Relaxed structures from a DFT study of interstitial O near the interface of Hf0.5Zr0.5O2/SiO2 on Si(001)

They can include metastable forms and reference structures, such as a clean host or a free molecule. Learned potentials proposed many of the starting structures, and made any amorphous part.

A periodic cell (H4Hf17O131Si122Zr16, charge -2), relaxed in r2SCAN:
290
Lattice="10.8885 0 0 0 10.8885 0 1.0861 -0.355 38.0228" pbc="T T T"
O 2.887 2.739 0.184
O 8.351 8.123 0.226
Si 9.49 9.284 0.245
Si 4.061 3.873 0.286
Si 1.62 1.743 0.428
Si 2.035 7.058 0.363
Si 4.145 9.395 0.401
Si 7.229 6.982 0.499
Si 7.541 1.811 0.557
Si 9.223 3.589 0.595
Si 0.281 8.167 1.522
Si 2.87 0.059 1.599
Si 5.715 2.804 1.644
Si 8.527 0.038 1.701
Si 3.064 5.482 1.716
Si 5.671 8.213 1.741
Si 8.349 5.394 1.786
Si 0.136 2.781 1.86
Si 4.319 1.387 2.955
Si 9.832 6.806 2.973
Si 1.575 9.539 2.982
Si 7.081 9.588 3.032
Si 1.605 4.172 3.063
Si 4.384 6.816 3.12
Si 9.824 1.303 3.188
Si 6.973 4.114 3.151
Si 8.454 8.176 4.343
Si 5.677 0.041 4.364
Si 2.978 2.747 4.354
Si 8.394 2.716 4.43
Si 0.259 5.506 4.423
Si 2.957 8.201 4.373
Si 0.307 -0.043 4.476
Si 5.693 5.48 4.521
Si 4.338 9.554 5.742
Si 1.661 1.381 5.766
Si 7.029 1.369 5.766
Si 4.301 4.086 5.781
Si 9.785 4.102 5.755
Si 7.114 6.848 5.782
Si 1.616 6.854 5.764
Si 9.787 9.5 5.771
Si 3.009 0.03 7.137
Si 8.415 -0.003 7.085
Si 0.271 2.738 7.105
Si 5.689 2.738 7.119
Si 2.958 5.476 7.108
Si 8.448 5.461 7.141
Si 0.258 8.168 7.144
Si 5.72 8.203 7.11
Si 9.777 1.359 8.434
Si 4.372 1.387 8.507
Si 1.618 4.119 8.471
Si 7.058 4.089 8.47
Si 4.353 6.813 8.45
Si 9.804 6.811 8.517
Si 1.631 9.536 8.47
Si 7.085 9.552 8.484
Si 5.755 0.033 9.849
Si 11.122 -0.008 9.794
Si 8.413 2.702 9.805
Si 3.015 2.794 9.819
Si 5.699 5.451 9.823
Si 3.018 8.183 9.814
Si 11.157 5.445 9.867
Si 8.428 8.179 9.854
Si 1.624 1.387 11.052
Si 9.747 4.06 11.16
Si 1.667 6.823 11.18
Si 7.042 6.808 11.184
Si 4.414 9.531 11.165
Si 9.78 9.546 11.224
Si 7.097 1.376 11.254
Si 4.379 4.119 11.252
Si 3.027 0.079 12.368
Si 11.139 2.665 12.425
Si 8.37 5.413 12.514
Si 11.192 8.178 12.521
Si 8.414 -0.02 12.645
Si 5.748 2.747 12.63
Si 3.037 5.531 12.596
Si 5.746 8.179 12.594
Si 1.609 4.055 13.71
Si 1.736 9.605 13.724
Si 9.798 6.767 13.781
Si 4.356 1.314 13.874
Si 9.859 1.327 13.906
Si 7.06 4.122 14.045
Si 4.335 6.931 14.045
Si 7.095 9.489 14.074
Si 2.728 2.523 15.043
Si 10.984 5.201 15.034
Si 0.636 0.19 15.146
Si 8.786 2.951 15.181
Si 3.392 8.821 15.186
Si 5.213 10.424 15.176
Si 8.367 7.832 15.29
Si 5.926 5.801 15.352
O 1.651 1.404 15.544
O 9.888 4.099 15.614
O 7.166 6.804 15.693
H 0.849 5.921 16.079
O 3.212 3.284 16.383
O 8.263 2.137 16.493
O 11.311 10.278 16.549
H 5.489 -0.027 16.573
O 9.225 8.087 16.632
O 2.675 8.784 16.672
O 5.22 5.551 16.795
Si 1.417 9.41 17.529
O 6.475 3.526 17.673
O 1.109 4.038 17.811
Si 2.625 3.42 17.909
Si 7.875 2.739 17.965
O 10.113 5.955 17.953
Si 9.924 7.579 18.038
Si 5.389 4.638 18.132
O 0.549 8.183 18.084
O 9.195 3.583 18.394
O 2.638 1.969 18.588
O 3.869 4.253 18.588
Si 10.575 4.501 18.581
O 2.021 10.327 18.701
O 7.42 1.605 18.993
O 9.024 8.327 19.169
O 6.126 5.377 19.365
Si 2.039 0.828 19.567
O 11.404 1.279 19.888
O 6.627 10.158 20.014
O 10.986 4.337 20.104
Si 7.468 0.644 20.305
O 9.06 0.403 20.523
O 9.781 6.482 20.523
Si 9.326 7.994 20.777
O 2.903 0.657 20.906
Si 6.355 5.201 20.97
Si 10.356 1.16 21.107
Hf 6.009 8.772 21.285
O 10.357 9.01 21.429
O 5.282 4.097 21.519
O 7.835 4.863 21.526
O 6.063 6.658 21.585
O 6.94 1.33 21.659
Zr 9.95 4.865 21.73
O 3.294 5.767 21.719
O 7.927 8.249 21.686
O 4.104 8.319 21.919
O 10.041 2.532 21.959
O 1.544 7.68 22.131
O 2.827 3.17 22.238
Si 3.888 4.364 22.28
O 11.015 0.342 22.359
Si 3.02 7.205 22.398
O 5.606 10.164 22.628
Hf 3.037 1.067 22.858
O 9.648 6.674 22.897
Zr 11.485 9.188 23.051
O 11.395 4.82 23.185
Zr 7.653 6.6 23.279
O 2.521 9.981 23.289
Hf 6.551 0.881 23.571
O 4.836 1.91 23.622
O 1.555 1.872 23.836
Hf 10.377 1.655 23.935
O 3.854 4.598 23.938
O 8.34 1.906 24.05
O 6.476 5.039 23.952
O 3.313 7.211 24.072
O 5.861 7.632 24.094
Zr 4.428 9.184 24.131
O 8.899 4.699 24.174
Hf 1.848 3.878 24.283
O 11.455 7.901 24.721
O 10.542 -0.167 24.781
Zr 10.35 6.06 24.769
O 8.514 7.436 24.958
O 6.141 10.194 24.981
O 3.611 0.371 25.121
Zr 7.499 3.614 25.103
Hf 5.049 5.981 25.064
O 10.968 3.105 25.348
O 1.349 5.515 25.538
O 6.527 1.685 25.621
Zr 4.503 2.236 25.791
O 2.674 3.043 26.035
Hf 2.09 7.355 26.038
O 5.541 4.049 26.05
O 3.658 8.783 26.057
O 6.58 6.329 26.5
O 3.716 6.07 26.58
O 8.578 9.766 26.623
O 9.728 6.07 26.738
Zr 6.788 -0.217 26.82
Hf 10.484 10.484 26.785
Hf 8.219 7.596 26.902
O 1.203 9.153 26.939
Zr 2.977 10.495 26.937
O 1.403 0.814 26.961
O 7.927 3.763 27.049
O 9.873 1.498 27.151
Hf 0.866 2.751 27.215
O 4.652 0.904 27.431
O 6.432 8.851 27.677
Zr 6.422 4.93 27.996
O 1.815 6.909 28.108
O 9.877 7.964 28.207
O 7.226 1.145 28.296
O 10.333 3.936 28.313
O 2.156 3.819 28.428
Hf 8.82 2.531 28.479
Zr 3.277 5.527 28.543
O 4.822 3.667 28.587
O 7.957 6.155 28.699
Hf 9.898 5.89 28.831
O 2.744 9.697 28.947
O 10.571 10.378 28.95
O 5.119 6.44 28.983
Zr 11.647 8.546 29.046
Zr 5.545 1.875 29.297
O 0.872 1.896 29.487
O 7.225 3.455 29.538
Hf 5.701 8.357 29.486
O 5.332 10.488 29.788
O 3.659 1.502 30.008
O 11.037 6.946 30.244
Hf 2.323 2.997 30.283
O 9.2 1.887 30.396
O 2.853 5.136 30.484
O 7.318 8.231 30.483
Hf 3.507 10.362 30.605
Zr 10.836 0.511 30.665
O 9.492 4.668 30.873
O 4.35 8.485 31.024
O 0.908 9.382 30.989
O 5.803 2.481 31.381
Zr 7.874 3.248 31.502
O 1.93 0.862 31.742
O 1.017 3.697 31.759
Si 7.668 8.442 32.037
Si 10.542 4.511 32.07
O 3.468 3.388 32.181
O 7.041 4.966 32.196
Hf 11.127 7.871 32.194
O 9.133 7.894 32.313
O 9.85 0.11 32.418
O 2.351 7.237 32.386
O 7.416 9.988 32.424
Zr 2.473 5.199 32.545
Si 4.789 2.607 32.636
O 11.18 5.827 32.747
O 7.776 1.735 32.804
O 3.191 9.854 32.848
O 6.477 7.63 32.889
Si 8.377 0.264 33.04
Hf 4.027 7.979 33.044
Si 2.722 0.488 33.119
O 4.224 1.151 33.094
O 4.706 5.975 33.084
O 9.761 3.596 33.206
Si 6.35 5.978 33.205
O 5.412 3.347 33.962
O 11.193 8.716 34.021
O 1.9 0.792 34.451
O 2.403 5.216 34.539
O 7.171 5.863 34.625
O 8.231 0.065 34.673
Si 9.974 3.454 34.843
O 3.393 7.65 34.941
O 11.497 2.904 35.219
O 8.793 2.52 35.407
O 9.622 4.922 35.42
O 9.252 7.483 35.363
Si 10.755 8.15 35.441
O 3.471 2.571 35.481
Si 5.098 2.825 35.474
Si 2.428 6.48 35.534
Si 1.945 1.976 35.555
Si 8.476 6.078 35.568
Si 7.797 1.258 35.661
O 6.186 1.603 35.657
O 11.812 7.004 35.88
O 5.441 3.843 36.716
O 10.803 9.257 36.681
O 1.868 1.284 37.031
O 2.876 5.901 37.004
O 7.86 6.022 37.082
O 8.143 0.784 37.169
H 5.884 9.606 37.215
H 10.821 3.679 37.311
O 4.153 7.898 37.965

A periodic cell (H4Hf17O131Si122Zr16), relaxed in r2SCAN:
290
Lattice="10.8885 0 0 0 10.8885 0 1.0861 -0.355 38.0228" pbc="T T T"
O 2.854 2.736 0.142
O 8.319 8.12 0.199
Si 4.034 3.861 0.289
Si 9.463 9.276 0.265
Si 1.593 1.736 0.417
Si 2.007 7.055 0.384
Si 4.106 9.395 0.419
Si 7.205 6.976 0.5
Si 7.512 1.804 0.573
Si 9.183 3.584 0.604
Si 0.243 8.154 1.544
Si 2.828 0.058 1.614
Si 8.486 0.026 1.718
Si 5.675 2.787 1.654
Si 3.031 5.468 1.724
Si 5.635 8.2 1.743
Si 8.312 5.389 1.799
Si 0.102 2.769 1.852
Si 4.271 1.384 2.977
Si 9.786 6.8 2.999
Si 1.53 9.537 2.999
Si 7.034 9.578 3.048
Si 1.56 4.162 3.071
Si 4.344 6.81 3.13
Si 9.784 1.301 3.196
Si 6.927 4.109 3.16
Si 5.628 0.031 4.384
Si 2.927 2.743 4.377
Si 8.347 2.711 4.442
Si 0.213 5.494 4.442
Si 2.911 8.194 4.387
Si 8.403 8.171 4.37
Si 5.645 5.472 4.536
Si 0.256 10.841 4.495
Si 1.605 1.377 5.79
Si 6.978 1.368 5.784
Si 4.248 4.086 5.803
Si 9.731 4.096 5.777
Si 7.056 6.841 5.806
Si 1.566 6.85 5.784
Si 4.282 9.547 5.765
Si 9.732 9.503 5.796
Si 8.358 0.001 7.115
Si 0.21 2.731 7.134
Si 5.631 2.733 7.141
Si 2.906 5.475 7.136
Si 5.658 8.194 7.139
Si 2.947 0.021 7.162
Si 8.389 5.454 7.166
Si 11.09 8.163 7.165
Si 4.307 1.384 8.528
Si 9.711 1.364 8.479
Si 1.557 4.118 8.494
Si 6.993 4.086 8.5
Si 4.288 6.813 8.495
Si 9.74 6.811 8.541
Si 1.563 9.533 8.502
Si 7.022 9.551 8.506
Si 11.049 -0.018 9.836
Si 2.944 2.786 9.843
Si 5.687 0.028 9.871
Si 8.34 2.709 9.855
Si 5.64 5.448 9.864
Si 11.092 5.443 9.888
Si 2.942 8.183 9.859
Si 8.362 8.182 9.88
Si 1.548 1.385 11.086
Si 9.677 4.083 11.201
Si 1.576 6.822 11.222
Si 6.983 6.82 11.221
Si 4.343 9.541 11.199
Si 7.019 1.361 11.293
Si 4.308 4.106 11.276
Si 9.697 9.541 11.274
Si 2.958 0.09 12.41
Si 11.042 2.654 12.453
Si 2.953 5.513 12.609
Si 8.333 5.465 12.573
Si 5.671 8.184 12.627
Si 11.099 8.173 12.585
Si 8.32 -0.034 12.707
Si 5.668 2.73 12.663
Si 1.515 4.044 13.721
Si 1.659 9.607 13.749
Si 4.27 1.315 13.943
Si 9.719 6.815 13.939
Si 9.764 1.325 13.961
Si 7.008 4.128 14.025
Si 4.25 6.917 14.041
Si 6.985 9.483 14.155
Si 2.609 2.518 15.076
Si 10.923 5.184 15.086
Si 0.55 0.177 15.176
Si 8.701 2.979 15.217
Si 3.273 8.763 15.215
Si 5.081 10.398 15.248
Si 5.843 5.764 15.309
Si 8.22 7.851 15.458
O 1.556 1.387 15.613
O 9.832 4.085 15.699
O 7.044 6.766 15.79
H 0.83 5.816 16.162
O 3.022 3.327 16.423
O 8.1 2.243 16.547
O 11.213 10.241 16.579
H 5.358 -0.065 16.651
O 5.081 5.374 16.696
O 2.484 8.611 16.675
O 8.906 8.143 16.93
Si 1.302 9.344 17.537
Si 2.54 3.386 17.966
O 6.434 3.593 18.012
O 9.98 5.945 17.956
Si 7.815 2.749 18.06
O 1.02 3.994 18.075
Si 5.245 4.682 18.137
Si 9.77 7.541 18.176
O 11.226 8.244 18.229
O 9.194 3.499 18.519
O 2.625 1.911 18.595
O 3.763 4.231 18.644
Si 10.461 4.538 18.628
O 2.029 10.232 18.677
O 7.442 1.509 19.004
O 5.798 5.687 19.284
Si 2.035 0.734 19.52
O 8.987 7.811 19.597
O 11.377 1.153 19.798
O 6.535 10.065 19.95
Si 7.497 0.474 20.231
O 10.682 4.837 20.196
O 9.071 0.038 20.336
Si 6.298 5.268 20.768
O 2.873 0.592 20.891
Si 10.278 0.928 20.94
O 7.727 4.542 20.901
Si 9.16 8.031 21.197
Hf 5.944 8.835 21.35
O 5.27 4.202 21.455
O 6.349 6.708 21.52
O 9.731 2.301 21.624
O 10.358 8.936 21.636
O 7.119 1.107 21.663
Zr 9.551 4.42 21.696
O 3.236 5.764 21.743
O 4.115 8.243 21.932
O 9.23 6.585 21.987
O 7.833 8.638 22.036
O 2.922 3.114 22.249
O 1.531 7.701 22.245
O 11.014 0.333 22.28
Si 3.9 4.38 22.256
Si 3 7.192 22.449
O 5.325 10.337 22.623
Hf 3.221 1.02 22.795
O 11.226 3.709 22.77
O 11.542 5.09 23.162
Zr 0.674 9.271 23.177
O 2.582 9.973 23.349
Zr 7.616 6.703 23.367
Hf 6.634 0.855 23.568
O 4.968 1.961 23.634
Hf 10.492 1.666 23.811
O 1.704 1.716 23.859
O 3.889 4.603 23.914
O 8.973 4.893 23.903
O 6.543 5.052 23.863
O 8.456 2.05 23.991
O 3.351 7.212 24.118
O 5.885 7.641 24.084
Zr 4.442 9.225 24.206
Hf 1.916 3.766 24.272
O 10.614 -0.126 24.744
O 11.472 7.857 24.759
Zr 10.432 6.048 24.887
O 8.748 7.475 24.865
O 6.332 10.156 24.904
Hf 5.072 5.943 25.036
O 3.806 0.305 25.138
Zr 7.581 3.638 25.065
O 11.045 3.124 25.312
O 6.663 1.686 25.591
O 1.416 5.491 25.571
Zr 4.611 2.214 25.785
O 2.771 3.027 25.98
O 5.643 4.038 25.961
Hf 2.182 7.33 26.078
O 3.749 8.768 26.13
O 6.724 6.302 26.379
O 3.81 6.043 26.573
O 8.681 9.766 26.599
O 9.763 5.989 26.72
Zr 6.881 -0.226 26.803
Hf 10.58 10.513 26.784
O 1.508 0.819 26.918
Hf 8.307 7.616 26.887
O 1.285 9.153 26.924
O 8.032 3.769 26.979
Zr 3.061 10.487 26.993
O 9.977 1.518 27.142
Hf 0.941 2.75 27.225
O 4.769 0.891 27.414
O 6.557 8.816 27.636
Zr 6.51 4.938 27.949
O 1.935 6.914 28.122
O 9.957 7.906 28.151
O 7.325 1.144 28.257
O 10.414 3.951 28.302
O 2.26 3.776 28.406
Hf 8.902 2.531 28.481
O 4.926 3.653 28.479
Zr 3.369 5.49 28.57
O 8.008 6.197 28.644
Hf 9.941 5.871 28.892
O 5.223 6.415 28.931
O 10.625 10.356 28.907
O 2.783 9.725 28.97
Zr 11.709 8.536 29.054
Zr 5.632 1.887 29.272
O 0.92 1.879 29.434
O 7.305 3.481 29.486
Hf 5.789 8.341 29.471
O 5.431 10.476 29.731
O 3.745 1.509 29.96
O 11.099 6.934 30.222
Hf 2.362 2.961 30.292
O 9.266 1.899 30.373
O 2.936 5.091 30.467
O 7.39 8.207 30.472
Hf 3.631 10.373 30.607
Zr 10.889 0.493 30.658
O 9.541 4.703 30.831
O 4.433 8.48 30.984
O 0.892 9.374 30.978
O 5.841 2.526 31.336
Zr 7.917 3.259 31.506
O 1.98 0.872 31.682
O 1.044 3.7 31.724
Si 7.716 8.419 32.038
Si 10.577 4.521 32.05
O 3.487 3.358 32.176
O 7.078 4.971 32.165
Hf 11.17 7.875 32.235
O 2.401 7.224 32.345
O 9.178 7.858 32.3
O 9.885 0.122 32.386
O 7.469 9.97 32.399
Si 4.832 2.601 32.614
Zr 2.517 5.186 32.565
O 7.793 1.716 32.739
O 11.225 5.826 32.733
O 3.212 9.844 32.78
O 6.508 7.618 32.87
Si 8.41 0.258 33.025
O 4.283 1.11 32.989
Hf 4.064 7.966 33.046
Si 2.76 0.484 33.078
O 4.736 5.963 33.055
O 9.761 3.605 33.155
Si 6.383 5.965 33.198
O 5.443 3.33 33.94
O 11.203 8.734 34.024
O 1.932 0.79 34.395
O 2.439 5.223 34.527
O 8.256 0.072 34.647
O 7.195 5.846 34.606
Si 9.986 3.449 34.815
O 3.416 7.642 34.908
O 11.512 2.893 35.152
O 8.792 2.519 35.344
O 9.264 7.479 35.334
O 3.488 2.553 35.416
O 9.646 4.923 35.373
Si 1.959 1.964 35.525
Si 5.114 2.813 35.468
Si 2.447 6.484 35.542
Si 10.758 8.157 35.455
O 6.2 1.586 35.618
Si 8.495 6.071 35.567
Si 7.811 1.255 35.653
O 11.827 7.004 35.834
O 5.44 3.824 36.707
O 10.805 9.246 36.691
O 1.866 1.276 36.99
O 2.878 5.907 37.001
O 7.873 6.003 37.066
O 8.16 0.795 37.152
H 5.841 9.61 37.23
H 10.755 3.649 37.297
O 4.109 7.905 37.968

A periodic cell (H4Hf17O131Si122Zr16), relaxed in r2SCAN:
290
Lattice="10.8885 0 0 0 10.8885 0 1.0861 -0.355 38.0228" pbc="T T T"
O 2.853 2.736 0.142
O 8.319 8.12 0.198
Si 4.033 3.861 0.288
Si 9.462 9.276 0.264
Si 1.593 1.736 0.416
Si 2.007 7.055 0.383
Si 4.106 9.395 0.418
Si 7.205 6.976 0.5
Si 7.512 1.804 0.572
Si 9.183 3.583 0.604
Si 0.243 8.154 1.543
Si 2.828 0.058 1.613
Si 8.485 0.026 1.717
Si 5.674 2.787 1.653
Si 3.031 5.468 1.724
Si 5.634 8.2 1.743
Si 8.312 5.389 1.799
Si 0.102 2.769 1.852
Si 4.271 1.384 2.976
Si 9.786 6.8 2.998
Si 1.53 9.537 2.998
Si 7.034 9.578 3.047
Si 1.56 4.162 3.071
Si 4.344 6.81 3.13
Si 9.784 1.301 3.195
Si 6.927 4.109 3.159
Si 5.628 0.031 4.384
Si 2.927 2.743 4.377
Si 8.348 2.711 4.441
Si 0.213 5.494 4.441
Si 2.911 8.194 4.386
Si 8.403 8.171 4.369
Si 5.645 5.472 4.535
Si 0.257 10.841 4.494
Si 1.605 1.377 5.79
Si 6.978 1.368 5.783
Si 4.249 4.086 5.802
Si 9.731 4.096 5.776
Si 7.056 6.842 5.806
Si 1.566 6.85 5.783
Si 4.282 9.547 5.764
Si 9.733 9.503 5.796
Si 8.358 0.001 7.114
Si 0.21 2.732 7.133
Si 5.631 2.734 7.14
Si 2.906 5.476 7.136
Si 5.658 8.195 7.139
Si 2.947 0.021 7.162
Si 8.389 5.454 7.165
Si 11.09 8.163 7.164
Si 4.308 1.384 8.527
Si 9.712 1.364 8.478
Si 1.557 4.119 8.493
Si 6.994 4.086 8.499
Si 4.289 6.813 8.494
Si 9.74 6.811 8.54
Si 1.564 9.533 8.502
Si 7.023 9.552 8.505
Si 11.05 -0.018 9.835
Si 2.944 2.786 9.842
Si 5.688 0.029 9.871
Si 8.341 2.709 9.854
Si 5.641 5.448 9.863
Si 11.093 5.443 9.888
Si 2.943 8.183 9.859
Si 8.363 8.183 9.879
Si 1.549 1.385 11.085
Si 9.678 4.083 11.2
Si 1.577 6.822 11.221
Si 6.983 6.82 11.22
Si 4.344 9.542 11.199
Si 7.02 1.362 11.292
Si 4.308 4.106 11.276
Si 9.698 9.541 11.274
Si 2.959 0.091 12.409
Si 11.043 2.654 12.453
Si 2.954 5.513 12.608
Si 8.334 5.465 12.572
Si 5.671 8.184 12.626
Si 11.099 8.173 12.584
Si 8.32 -0.034 12.706
Si 5.668 2.73 12.662
Si 1.515 4.044 13.721
Si 1.659 9.607 13.748
Si 4.271 1.316 13.943
Si 9.719 6.815 13.939
Si 9.764 1.325 13.96
Si 7.008 4.128 14.023
Si 4.25 6.917 14.041
Si 6.985 9.483 14.154
Si 2.609 2.519 15.075
Si 10.923 5.185 15.085
Si 0.55 0.177 15.175
Si 8.701 2.98 15.215
Si 3.274 8.763 15.214
Si 5.081 10.399 15.248
Si 5.843 5.764 15.309
Si 8.22 7.851 15.457
O 1.556 1.388 15.612
O 9.832 4.085 15.698
O 7.044 6.766 15.79
H 0.83 5.816 16.161
O 3.021 3.327 16.422
O 8.098 2.245 16.545
O 11.213 10.241 16.579
H 5.358 -0.065 16.651
O 5.083 5.37 16.696
O 2.483 8.611 16.674
O 8.905 8.143 16.929
Si 1.302 9.344 17.536
Si 2.538 3.386 17.966
O 6.429 3.586 18.016
O 9.979 5.946 17.955
Si 7.814 2.747 18.059
O 1.018 3.994 18.074
Si 5.244 4.68 18.137
Si 9.769 7.542 18.175
O 11.226 8.245 18.228
O 9.191 3.501 18.517
O 2.622 1.911 18.594
O 3.76 4.231 18.643
Si 10.459 4.538 18.627
O 2.03 10.232 18.676
O 7.448 1.503 19
O 5.798 5.685 19.283
Si 2.035 0.733 19.518
O 8.987 7.812 19.597
O 11.375 1.15 19.797
O 6.535 10.064 19.95
Si 7.497 0.472 20.231
O 10.68 4.836 20.195
O 9.071 0.035 20.34
Si 6.297 5.267 20.768
O 2.872 0.592 20.89
Si 10.278 0.926 20.941
O 7.726 4.54 20.901
Si 9.16 8.031 21.197
Hf 5.943 8.834 21.35
O 5.268 4.2 21.455
O 6.348 6.707 21.52
O 9.731 2.3 21.624
O 10.357 8.936 21.638
O 7.117 1.108 21.661
Zr 9.55 4.419 21.696
O 3.235 5.763 21.742
O 4.114 8.242 21.932
O 9.228 6.584 21.985
O 7.831 8.637 22.036
O 2.921 3.114 22.249
O 1.53 7.7 22.245
O 11.015 0.332 22.28
Si 3.899 4.379 22.256
Si 2.999 7.191 22.449
O 5.325 10.336 22.622
Hf 3.22 1.02 22.794
O 11.225 3.709 22.77
O 11.542 5.09 23.163
Zr 0.674 9.271 23.177
O 2.582 9.972 23.348
Zr 7.616 6.702 23.367
Hf 6.633 0.856 23.567
O 4.967 1.961 23.633
Hf 10.492 1.665 23.811
O 1.704 1.715 23.859
O 3.888 4.603 23.914
O 8.972 4.893 23.903
O 6.543 5.052 23.863
O 8.455 2.05 23.99
O 3.351 7.212 24.118
O 5.884 7.641 24.084
Zr 4.442 9.225 24.205
Hf 1.916 3.766 24.272
O 10.614 -0.127 24.744
O 11.472 7.856 24.759
Zr 10.431 6.048 24.887
O 8.748 7.475 24.864
O 6.331 10.156 24.904
Hf 5.072 5.943 25.036
O 3.805 0.305 25.137
Zr 7.581 3.638 25.065
O 11.045 3.124 25.312
O 6.663 1.686 25.59
O 1.416 5.491 25.571
Zr 4.61 2.214 25.784
O 2.771 3.027 25.98
O 5.643 4.038 25.961
Hf 2.181 7.33 26.078
O 3.749 8.768 26.13
O 6.724 6.302 26.378
O 3.809 6.043 26.572
O 8.68 9.766 26.598
O 9.762 5.989 26.719
Zr 6.881 -0.226 26.803
Hf 10.58 10.513 26.784
O 1.508 0.819 26.918
Hf 8.306 7.616 26.886
O 1.285 9.154 26.924
O 8.032 3.769 26.979
Zr 3.061 10.487 26.993
O 9.977 1.517 27.142
Hf 0.941 2.75 27.225
O 4.769 0.891 27.414
O 6.557 8.816 27.636
Zr 6.51 4.938 27.949
O 1.935 6.914 28.121
O 9.957 7.907 28.151
O 7.324 1.144 28.257
O 10.413 3.951 28.302
O 2.26 3.777 28.406
Hf 8.902 2.531 28.48
O 4.925 3.654 28.48
Zr 3.369 5.49 28.571
O 8.008 6.197 28.644
Hf 9.94 5.871 28.892
O 5.222 6.416 28.931
O 10.624 10.356 28.907
O 2.783 9.726 28.97
Zr 11.709 8.536 29.054
Zr 5.632 1.887 29.272
O 0.92 1.88 29.433
O 7.305 3.481 29.486
Hf 5.789 8.341 29.47
O 5.431 10.476 29.73
O 3.745 1.509 29.959
O 11.098 6.934 30.222
Hf 2.362 2.961 30.292
O 9.265 1.9 30.372
O 2.936 5.091 30.467
O 7.39 8.207 30.471
Hf 3.631 10.373 30.607
Zr 10.889 0.494 30.658
O 9.541 4.703 30.831
O 4.433 8.481 30.984
O 0.892 9.375 30.978
O 5.841 2.526 31.335
Zr 7.917 3.259 31.506
O 1.98 0.872 31.681
O 1.044 3.7 31.724
Si 10.577 4.521 32.05
Si 7.716 8.419 32.038
O 3.487 3.358 32.176
O 7.077 4.971 32.164
Hf 11.17 7.875 32.235
O 2.401 7.224 32.345
O 9.178 7.858 32.3
O 9.885 0.122 32.386
O 7.469 9.97 32.398
Si 4.832 2.601 32.614
Zr 2.517 5.186 32.565
O 7.793 1.716 32.738
O 11.225 5.826 32.733
O 3.211 9.844 32.78
O 6.508 7.619 32.869
Si 8.41 0.258 33.025
O 4.283 1.11 32.988
Hf 4.064 7.966 33.045
Si 2.76 0.485 33.077
O 4.736 5.963 33.054
O 9.761 3.605 33.154
Si 6.383 5.966 33.197
O 5.443 3.33 33.94
O 11.203 8.734 34.023
O 1.932 0.79 34.395
O 2.439 5.223 34.527
O 8.256 0.072 34.646
O 7.195 5.846 34.605
Si 9.986 3.449 34.815
O 3.416 7.643 34.907
O 11.512 2.894 35.151
O 8.791 2.52 35.343
O 9.263 7.479 35.334
O 3.487 2.553 35.416
O 9.645 4.923 35.373
Si 1.959 1.965 35.525
Si 5.114 2.813 35.468
Si 2.447 6.484 35.542
Si 10.757 8.157 35.454
O 6.199 1.586 35.618
Si 8.495 6.071 35.567
Si 7.811 1.255 35.653
O 11.827 7.004 35.833
O 5.439 3.825 36.707
O 10.805 9.246 36.691
O 1.866 1.276 36.99
O 2.877 5.907 37
O 7.873 6.003 37.066
O 8.16 0.795 37.152
H 5.841 9.61 37.23
H 10.755 3.649 37.296
O 4.109 7.905 37.967
